DFT results

r2SCAN meta-GGA predicts that S substituting for O adjacent to an O vacancy defect (SO–VO) in ZnO (zinc monoxide) (charge 0, atom: Zn with 2 O at 2.00 Å, 1 S at 2.27 Å and 2 Zn at 2.63 to 2.64 Å, 1.6 Å from the defect) has a Zn Bader charge q (ground state) of 0.79 e and a defect-induced change in the Bader charge on zinc of -0.48 e. r2SCAN meta-GGA gives an oxygen divacancy (VO–VO) in InGaZnO4 (indium gallium zinc oxide) in P2/m (Ga and Zn ordered in rows, charge +2, on the O site with 1 Zn at 1.98 Å and 3 In at 2.15 to 2.17 Å, atom: Zn with 4 O at 1.89 to 2.09 Å, 2.2 Å from the defect) (remark: the vacancy's electrons may be shared out unevenly) a Zn Bader charge q (ground state) of 1.27 e and a defect-induced change in the Bader charge on zinc of -0.06 e.